Calculated properties

| Compound | Symmetry | experimental value | Functional | Remark | Result |
|---|---|---|---|---|---|
| triclinic NaIn(OH)4 | P1, #1 | - | r2SCAN | - | density 3.55 g/cm³; energy above competing phases 25 meV/atom; cohesive energy 3.79 eV/atom |
| tetragonal Ag2BrCl | P4/mmm, #123 | - | r2SCAN | - | formation energy -0.54 eV per atom |
| orthorhombic Hg2TeO3 | Pma2, #28 | density 8.12 g/cm³ (magnolite, X-ray) | r2SCAN+rVV10 | - | density 8.22 g/cm³; energy above competing phases 45 meV/atom; cohesive energy 2.78 eV/atom |
| tetragonal KLiBe2F6 | P42/nnm, #134 | - | r2SCAN+rVV10 | - | lowest optical vibration at Γ -38 cm⁻¹; highest vibration at Γ, with the longitudinal shift 989 cm⁻¹ |
| cubic CeFe4As12 | Im-3, #204 | - | r2SCAN | - | formation energy -0.34 eV per atom |
| triclinic NaPF6 | P1, #1 | - | r2SCAN+rVV10 | - | calculated least direct gap 8.40 eV |
| NaGaTeSe | Cc | - | r2SCAN | - | formation energy -0.87 eV per atom |
| monoclinic H2OF3 | C2, #5 | - | r2SCAN+rVV10 | - | calculated band gap 3.81 eV |
| Ga2SnBr4 | C2/m | - | r2SCAN+rVV10 | - | density 4.66 g/cm³; energy above competing phases 96 meV/atom; cohesive energy 2.83 eV/atom |
| monoclinic Si2P6O3F2 | P2, #3 | - | r2SCAN+rVV10 | - | calculated band gap 0.80 eV |
| orthorhombic ZrGa2 | Cmmm, #65 | - | r2SCAN+rVV10 | - | density 7.29 g/cm³; energy above competing phases 28 meV/atom; cohesive energy 4.65 eV/atom; states at Fermi level 0.30 per eV per atom |
| PbLaO2Cl | I4mm | - | r2SCAN | - | density 6.52 g/cm³; cohesive energy 5.32 eV/atom |
| hexagonal LiBa2Cd2As3 | P63/mmc, #194 | - | HSE06 | - | calculated least direct gap 1.04 eV |
| CaPt3 | Pm-3m | - | PBE | - | magnetic moment 0.00 μB per atom |
| delafossite AgAlO2 | R-3m, #166 | - | r2SCAN | - | bulk modulus 174 GPa |
| rhombohedral BaGe2Te2F2 | R3m, #160 | - | r2SCAN+rVV10 | - | volume 25.4 Å³ per atom |
| alpha-LiAlH4 | P21/c, #14 | formation enthalpy -116.3 kJ/mol (298.15 K) | r2SCAN+rVV10 | - | formation energy -0.20 eV per atom |
| Zr2MoTc | Fm-3m | - | r2SCAN | - | magnetic moment 0.00 μB per atom |
| monoclinic ZrSe2S | P21/m, #11 | - | r2SCAN | - | electron effective mass 0.30 electron masses |
| zuktamrurite (FeP2) | - | density 5.07 g/cm³ (X-ray) | r2SCAN | - | density 5.19 g/cm³; energy above competing phases -37 meV/atom; cohesive energy 4.25 eV/atom |
| Bi3SBr3 | P21/m | - | r2SCAN+rVV10 | - | calculated band gap 0.93 eV |
| tetragonal TbFe2C2 | I4/mmm, #139 | - | r2SCAN | 4f levels left out | calculated band gap 0.00 eV |
| NaNbTeS | P63mc | - | HSE06 | - | calculated least direct gap 1.48 eV |
| trigonal Lu2HgO2Cl4 | P-3m1, #164 | - | HSE06 | - | calculated least direct gap 3.91 eV |